DFT results

compound & symmetry & system & method & calculated band gap [eV] \\
\hline
HoOH(110) & F-43m, #216 & 3.7 Å film & HISS & 4.8 \\